Compound	Space group	System	Theory	Remark	Result	experiment
Ba$_4$AlFeNb$_2$O$_{12}$	Amm2	+1.5% uniaxial strain along [010]	GGA-PBE	-	longest Ba–neighbour distance in the first coordination sphere 3.047 angstrom; strain averaged over the two transverse directions -0.483 %	-
MoSi2-type Au$_2$Al	-	-	AM05	-	calculated band gap 0.00 eV	Au2Al (phase not stated): band gap = 0 eV (metallic, no gap)
baddeleyite (zirconia)	-	-	WC	doubtful: it includes the strain energy of another functional's geometry	ΔE vs. fluorite phase -46.10 meV per atom	-
CsNaH2	R-3m	-	GGA-PBEsol	-	incompressibility 15 GPa	-
MnPdPtNi	Pmmm	-	GGA-PBE	-	calculated band gap 0.00 eV	-
MnFe$_5$	P2/m	-1% biaxial strain in the (010) plane	PET-OMat-S (machine-learned potential)	-	E(ε) − E(0) 2.325 meV per atom; ⟨σ$_∥$⟩ (tension positive) -3.394 GPa	-
Tb$_3$NiGe$_2$	Pnma	-	GGA-PBE	-	length of lattice vector a 11.44 angstrom; b 4.177 angstrom; c-axis length 11.36 angstrom	-
Sn$_5$Ge$_7$	C2	+3% biaxial strain in the (010) plane, other dimensions held	GGA-PBEsol	-	E(ε) − E(0) 12.10 meV per atom; ⟨σ$_∥$⟩ (tension positive) 2.670 GPa	-
Gd$_5$In$_2$Bi$_6$	P2/m	-	PBE+U	-	total magnetic moment per atom 2.25 μ_B/atom	-
GaScInN$_3$	P3m1	-	LDA	-	CBM effective mass 0.33 m_0	-
ordered Ga$_{0.5}$Al$_{0.5}$N	P3m1	-	GGA-PBE	-	CBM effective mass 0.23 m_0	-
ZnPtF$_6$	R$\bar{3}$	on the lattice of NiPtF6	HSEsol	-	calculated band gap 4.18 eV	-
MnZn$_4$	Im$\bar{3}$m	-	GGA-PBEsol	not the ground state	length of lattice vector a 5.646 angstrom; mass per unit volume 5.840 g/cm³; avg. NN distance r$_{NN}$ 2.445 angstrom; distance from zinc to the closest atom in its first coordination shell 2.445 angstrom; longest Zn–neighbour distance in the first coordination sphere 2.445 angstrom	-
MgCd2Se3	P3m1	P3m1 order with 33% unlike pairs	GGA-PBEsol	-	calculated band gap 0.77 eV	-
PtPdCo$_2$Si$_4$	Pm	-	GGA-PBE	-	ΔH$_f$ -0.59 eV/atom	-
GeSi$_{11}$	C2	+2.25% shear strain between [100] and [010]	HSE06@PBE	-	calculated band gap 0.99 eV	-